Calculated properties

Calculations on MnCo2Pt9 (P4/mmm, #123) with DFT-r2SCAN yield an average Bader charge of Mn of 1.13 e, an average Bader charge of Co of 0.79 e and an average Bader charge of Pt of -0.30 e. With DFT-r2SCAN, we obtain for ZnGa5Al6 (C2/m, #12) a second-order elastic constant C44 of 20.8 GPa, a second-order elastic constant C55 of 16.3 GPa, a second-order elastic constant C66 of 13.0 GPa, a second-order elastic constant C15 of -0.7 GPa, a second-order elastic constant C25 of 0.3 GPa and a second-order elastic constant C35 of -0.1 GPa. With DFT-r2SCAN, we obtain for Ca2RuB10 (Pbam, #55) a V_zz(Ca) of 1.32 ×10²¹ V/m², an EFG asymmetry parameter η at the Ca site of 0.02, an absolute value of the nuclear quadrupole coupling constant of calcium of 1.30 MHz, a position of the highest-frequency peak in the calcium NQR spectrum of 0.279 MHz, a V_zz(Ru) of -22.4 ×10²¹ V/m² and an EFG asymmetry parameter η at the Ru site of 0.25. Calculations on Ba2AgAu6Si (R-3m, #166) with DFT-r2SCAN yield a wavelength at the reflectance minimum of 560 nm and a dip reflectivity R_dip of 48 %. With DFT-r2SCAN, we obtain for RhIr2Si2 (P-3m1, #164) an absorption cross section per unit volume of a small sphere in water from 400 to 700 nm of 16 μm²/μm³ and an absorption cross section per unit volume of a small sphere in water from 700 to 1350 nm of 7.7 μm²/μm³. Calculations on PbPdNpSe3 (P2_1/m, #11) with r2SCAN+rVV10 yield a 6s-projected local density of states at the Fermi level per eV per lead atom of 0.002, a 6p-projected local density of states at the Fermi level per eV per lead atom of 0.009, a 4d-projected local density of states at the Fermi level per eV per palladium atom of 0.10, a 6d-projected local density of states at the Fermi level per eV per neptunium atom of 0.024, a 5f-projected local density of states at the Fermi level per eV per neptunium atom of 0.30 and a 4p-projected local density of states at the Fermi level per eV per selenium atom of 0.038. Calculations on La2SeS2 (Cmc2_1, #36) with r2SCAN+rVV10 yield a first-neighbor distance r(La–S) of 2.90 Å and a first-neighbor distance r(La–Se) of 3.01 Å. Calculations on Cs2KMg2F7 (I4/mmm) with DFT-r2SCAN yield a first-neighbor distance r(Mg–F) of 1.96 Å, a first-neighbor distance r(K–F) of 2.83 Å and a first-neighbor distance r(Cs–F) of 2.91 Å. Calculations on Ti2NbN (R-3m, #166) with DFT-r2SCAN yield a Ti 3d electron count per atom (filled states) of 2.7, an occupied Ti 3d band center relative to the Fermi level of -2.15 eV, a Nb 4d electron count per atom (filled states) of 4.3, an occupied Nb 4d band center relative to the Fermi level of -1.54 eV, a N 2p electron count per atom (filled states) of 4.1 and an occupied N 2p band center relative to the Fermi level of -5.35 eV. Calculations on ScTiPt2 (Pmma) with DFT-r2SCAN yield a total magnetic moment per atom of 0.00 μB per atom. Calculations on Fe2IrPt (I4/mmm, #139) with DFT-r2SCAN yield a B_0 of 234 GPa. With DFT-r2SCAN, we obtain for CaFe2PN (Cmcm, #63) a rigidity modulus of 87.1 GPa, an elastic modulus (E) of 210 GPa, a Poisson ratio (ν) of 0.21, a volumetric mass density of 4.92 g/cc, a bulk modulus B of 118 GPa and a universal anisotropy factor A_U of 0.13. Calculations on HoGa3 (Pm-3m) with DFT-r2SCAN yield an ε″ (interband, 3 eV) of 14 and an ε″ (interband, 5 eV) of 5.9. With DFT-r2SCAN, we obtain for the 119Sn nuclear gamma resonance (NGR) spectrum of BaAgAu4Sn2 (R-3m, #166) an isomeric shift of Sn referred to CaSnO3 or SnO2 of 2.22 mm/s and a quadrupole splitting ΔE_Q of Sn of 0.03 mm/s. With r2SCAN+U, we obtain for Ca4Mn3AlO10 (Pm) an effective density of states in the valence band at room temperature of 6.3e+19 cm⁻³, an energy offset ΔE to the next same-spin valence band of 0.12 eV and a splitting between the highest spin-up and highest spin-down valence states of 0.12 eV. Calculations on La4ScAg5 (P4/mmm, #123) with DFT-r2SCAN yield a worst-axis ρ_0λ of 20.8 ×10⁻¹⁶ Ω m².